Calculated properties

| Formula | Space group | Theory | Result |
|---|---|---|---|
| La2ScAlO | P4/mmm | r²SCAN | principal component of the electric field gradient at the lanthanum site 2.58 ×10²¹ V/m²; EFG asymmetry parameter η at the La site 0.65; La quadrupolar coupling constant CQ (absolute value) 12.9 MHz; highest nuclear quadrupole resonance frequency of lanthanum 2.63 MHz; principal component of the electric field gradient at the scandium site -7.16 ×10²¹ V/m²; EFG asymmetry parameter η at the Sc site 0.00 |
| ScPd2Si3 | C2/m | r²SCAN | principal component of the electric field gradient at the scandium site 0.71 ×10²¹ V/m²; EFG asymmetry parameter η at the Sc site 0.33; Sc quadrupolar coupling constant CQ (absolute value) 3.80 MHz; highest nuclear quadrupole resonance frequency of scandium 0.805 MHz |
| RbUO3F | P21/m | r²SCAN | principal component of the electric field gradient at the rubidium site -4.29 ×10²¹ V/m²; EFG asymmetry parameter η at the Rb site 0.20; Rb quadrupolar coupling constant CQ (absolute value) 13.9 MHz; highest nuclear quadrupole resonance frequency of rubidium 6.97 MHz; principal component of the electric field gradient at the uranium site 57.9 ×10²¹ V/m²; EFG asymmetry parameter η at the U site 0.01 |
| NiPtGe2 | Pmc21 | r²SCAN | principal component of the electric field gradient at the nickel site -1.65 ×10²¹ V/m²; EFG asymmetry parameter η at the Ni site 0.80; Ni quadrupolar coupling constant CQ (absolute value) 6.46 MHz; highest nuclear quadrupole resonance frequency of nickel 3.56 MHz |